Computed values

GaF₂(H₂O)–OGa(OH)₂(H₂O) in aqueous solution, bond at the dash intact, prior to any attack; B3LYP-D4/C-PCM; length of the Ga–O bond to the leaving group: 1.897 angstrom